Calculated properties

HSE06 predicts that Ruddlesden–Popper Sr3Ti2O7 (+1.6% equibiaxial strain in (001), other strain components zero) has a calculated smallest direct gap of 3.667 eV.